{"formula": "trigonal GaAl7P8", "sg": "P3m1", "case": "neutral phosphorus vacancy (site 2 of 8), 48 atoms/cell", "xc": "r²SCAN", "mean outward displacement of first-shell atoms from the defect site [angstrom]": -0.164, "greatest distance moved by any host atom [angstrom]": 0.203}
{"formula": "orthorhombic Ca2TiO4", "sg": "Fddd", "case": "neutral calcium vacancy, 28 atoms/cell", "xc": "r²SCAN", "mean outward displacement of first-shell atoms from the defect site [angstrom]": 0.302, "greatest distance moved by any host atom [angstrom]": 0.723}
{"formula": "tetragonal Ca4GaSb", "sg": "P4/mmm", "case": "neutral gallium-on-antimony antisite, 24 atoms/cell", "xc": "r²SCAN", "mean outward displacement of first-shell atoms from the defect site [angstrom]": -0.131, "greatest distance moved by any host atom [angstrom]": 0.132}
{"formula": "Mo4S7Te", "sg": "P3m1", "case": "neutral S vacancy (site 6 of 7), 36-atom cell", "xc": "r2SCAN+D3(BJ)", "mean outward displacement of first-shell atoms from the defect site [angstrom]": 0.000, "greatest distance moved by any host atom [angstrom]": 0.105}
{"formula": "rhombohedral Ni3Sn4", "sg": "R-3m", "case": "neutral nickel vacancy (next to 2 Ni and 6 Sn), 28 atoms/cell", "xc": "r²SCAN", "mean outward displacement of first-shell atoms from the defect site [angstrom]": -0.006, "greatest distance moved by any host atom [angstrom]": 0.042}
{"formula": "orthorhombic Sn3Si7", "sg": "Imm2", "case": "neutral tin vacancy (site 2 of 3), 30 atoms/cell", "xc": "r²SCAN", "mean outward displacement of first-shell atoms from the defect site [angstrom]": -0.448, "greatest distance moved by any host atom [angstrom]": 0.575}
{"formula": "NaCu4S4", "sg": "P-3m1", "case": "neutral S-on-Cu antisite (3-fold site), 36-atom cell", "xc": "r²SCAN", "mean outward displacement of first-shell atoms from the defect site [angstrom]": 0.182, "greatest distance moved by any host atom [angstrom]": 0.193}
{"formula": "trigonal SnPt2S4Se2", "sg": "P3m1", "case": "neutral sulfur vacancy (site 2 of 4), 36 atoms/cell", "xc": "HSE06+D3", "mean outward displacement of first-shell atoms from the defect site [angstrom]": 0.060, "greatest distance moved by any host atom [angstrom]": 0.098}
{"formula": "rhombohedral Y3Mn3S8", "sg": "R-3m", "case": "neutral yttrium vacancy, 28 atoms/cell", "xc": "GGA-PBEsol", "remark": "not the ground state", "mean outward displacement of first-shell atoms from the defect site [angstrom]": -0.005, "greatest distance moved by any host atom [angstrom]": 0.159}
{"formula": "rhombohedral Mg3CdZn3O7", "sg": "R3m", "case": "neutral magnesium vacancy (site 1 of 3), 42 atoms/cell", "xc": "r²SCAN", "mean outward displacement of first-shell atoms from the defect site [angstrom]": 0.315, "greatest distance moved by any host atom [angstrom]": 0.360}
{"formula": "MgCo6Zn6", "sg": "Immm", "case": "neutral Co-on-Zn antisite (site 2 of 3), 26-atom cell", "xc": "r²SCAN", "mean outward displacement of first-shell atoms from the defect site [angstrom]": -0.030, "greatest distance moved by any host atom [angstrom]": 0.062}
{"formula": "monoclinic Pb4S2SeTe", "sg": "C2", "case": "neutral sulfur vacancy (4-fold site), 32 atoms/cell", "xc": "HSE", "mean outward displacement of first-shell atoms from the defect site [angstrom]": -0.134, "greatest distance moved by any host atom [angstrom]": 0.276}
{"formula": "tetragonal Ti5GaSi2", "sg": "I4/mcm", "case": "neutral gallium vacancy, 32 atoms/cell", "xc": "r²SCAN", "mean outward displacement of first-shell atoms from the defect site [angstrom]": 0.020, "greatest distance moved by any host atom [angstrom]": 0.057}
{"formula": "cubic Cs2MoBr6", "sg": "Fm-3m", "case": "neutral bromine vacancy, 36 atoms/cell", "xc": "r²SCAN", "mean outward displacement of first-shell atoms from the defect site [angstrom]": 0.278, "greatest distance moved by any host atom [angstrom]": 0.278}
{"formula": "tetragonal WMoAl2", "sg": "P4mm", "case": "neutral tungsten-on-molybdenum antisite, 32 atoms/cell", "xc": "r²SCAN", "mean outward displacement of first-shell atoms from the defect site [angstrom]": 0.002, "greatest distance moved by any host atom [angstrom]": 0.007}
{"formula": "rhombohedral Ga3Al4P6As", "sg": "R3m", "case": "neutral aluminum-on-gallium antisite (next to 1 As and 3 P), 42 atoms/cell", "xc": "r²SCAN", "mean outward displacement of first-shell atoms from the defect site [angstrom]": 0.001, "greatest distance moved by any host atom [angstrom]": 0.004}
{"formula": "tetragonal SrMg4La5", "sg": "P4/mmm", "case": "neutral magnesium-on-lanthanum antisite (13-fold site), 40 atoms/cell", "xc": "r²SCAN", "mean outward displacement of first-shell atoms from the defect site [angstrom]": -0.104, "greatest distance moved by any host atom [angstrom]": 0.272}
{"formula": "AlAs", "case": "neutral aluminum-on-arsenic antisite, 54 atoms/cell", "xc": "r²SCAN", "mean outward displacement of first-shell atoms from the defect site [angstrom]": 0.096, "greatest distance moved by any host atom [angstrom]": 0.096}
{"formula": "PuNTe", "sg": "P4/nmm", "case": "neutral Te vacancy, 24-atom cell", "xc": "rVV10", "mean outward displacement of first-shell atoms from the defect site [angstrom]": -0.050, "greatest distance moved by any host atom [angstrom]": 0.193}
{"formula": "orthorhombic Nb4SiC2", "sg": "Cmcm", "case": "neutral niobium vacancy (4-fold site), 42 atoms/cell", "xc": "r²SCAN", "mean outward displacement of first-shell atoms from the defect site [angstrom]": 0.072, "greatest distance moved by any host atom [angstrom]": 0.091}
{"formula": "tetragonal MgZn2SSe2", "sg": "I-4m2", "case": "neutral sulfur vacancy, 54 atoms/cell", "xc": "HSE", "mean outward displacement of first-shell atoms from the defect site [angstrom]": -0.144, "greatest distance moved by any host atom [angstrom]": 0.636}
{"formula": "hexagonal AgIn", "sg": "P6/mmm", "case": "neutral silver-on-indium antisite (site 1 of 2), 36 atoms/cell", "xc": "r²SCAN", "mean outward displacement of first-shell atoms from the defect site [angstrom]": -0.017, "greatest distance moved by any host atom [angstrom]": 0.024}
{"formula": "Ni5AlAs", "sg": "P4/mmm", "case": "neutral Ni vacancy (10-fold site), 28-atom cell", "xc": "r²SCAN", "mean outward displacement of first-shell atoms from the defect site [angstrom]": -0.024, "greatest distance moved by any host atom [angstrom]": 0.073}
{"formula": "LiRuBi2O6", "sg": "P21/c", "case": "neutral Li vacancy, 40-atom cell", "xc": "r²SCAN", "remark": "not the ground state", "mean outward displacement of first-shell atoms from the defect site [angstrom]": 0.087, "greatest distance moved by any host atom [angstrom]": 0.254}
{"formula": "Chevrel-phase YMo6S8", "sg": "R-3", "case": "neutral Y-on-Mo antisite, 30-atom cell", "xc": "r²SCAN", "mean outward displacement of first-shell atoms from the defect site [angstrom]": 0.083, "greatest distance moved by any host atom [angstrom]": 0.430}
{"formula": "orthorhombic Cs2ZnS2", "sg": "Ibam", "case": "neutral cesium vacancy, 30 atoms/cell", "xc": "r²SCAN", "mean outward displacement of first-shell atoms from the defect site [angstrom]": -0.048, "greatest distance moved by any host atom [angstrom]": 0.322}
{"formula": "Mg2HfGa5", "sg": "P-1", "case": "neutral Mg vacancy, 32-atom cell", "xc": "r²SCAN", "mean outward displacement of first-shell atoms from the defect site [angstrom]": -0.090, "greatest distance moved by any host atom [angstrom]": 0.343}
{"formula": "trigonal Al6N5P", "sg": "P31m", "case": "neutral nitrogen-on-aluminum antisite (site 2 of 3), 36 atoms/cell", "xc": "HSE", "mean outward displacement of first-shell atoms from the defect site [angstrom]": 0.119, "greatest distance moved by any host atom [angstrom]": 0.242}
{"formula": "trigonal Hf2Zr2TiSe10", "sg": "P3m1", "case": "neutral titanium-on-hafnium antisite (site 1 of 2), 45 atoms/cell", "xc": "r2SCAN+D3(BJ)", "mean outward displacement of first-shell atoms from the defect site [angstrom]": -0.075, "greatest distance moved by any host atom [angstrom]": 0.078}
{"formula": "NiAs-type NiPo", "case": "neutral polonium vacancy, 32 atoms/cell", "xc": "r²SCAN", "mean outward displacement of first-shell atoms from the defect site [angstrom]": 0.117, "greatest distance moved by any host atom [angstrom]": 0.146}
{"formula": "Fe13Co3", "sg": "P4/mmm", "case": "neutral Fe vacancy (site 1 of 4), 32-atom cell", "xc": "r²SCAN", "mean outward displacement of first-shell atoms from the defect site [angstrom]": -0.101, "greatest distance moved by any host atom [angstrom]": 0.101}
{"formula": "trigonal Sb2Se", "sg": "P-3m1", "case": "neutral antimony-on-selenium antisite (6-fold site), 36 atoms/cell", "xc": "r2SCAN+D3(BJ)", "mean outward displacement of first-shell atoms from the defect site [angstrom]": 0.036, "greatest distance moved by any host atom [angstrom]": 0.246}